First-principles data

CoMn3 (P6_3/mmc)
functional: DFT-r2SCAN
density of states within about 0.2 eV of the Fermi energy: 1.105 states/eV per atom